Calculated properties

With r²SCAN+rVV10 on rescaled r²SCAN geometries, we obtain for S_i in W (Im-3m, cubic) (1 bar S2 atmosphere, in the absence of compound formation) (remark: not checked against measurements) a log10 of the sulfur solubility (atoms per host atom) at 100 °C of -78.3, a log10 of the sulfur solubility (atoms per host atom) at 400 °C of -45.6 and a log10 of the sulfur solubility (atoms per host atom) at 800 °C of -30.3. Calculations on S_i in Ir (Fm-3m, cubic) (1 bar S2 atmosphere, in the absence of compound formation) with DFT-r2SCAN (remark: not checked against measurements; the small cell strains the interstitial, raising its energy) yield a log10 of the sulfur solubility (atoms per host atom) at 100 °C of -66.0, a log10 of the sulfur solubility (atoms per host atom) at 400 °C of -39.0 and a log10 of the sulfur solubility (atoms per host atom) at 800 °C of -26.5.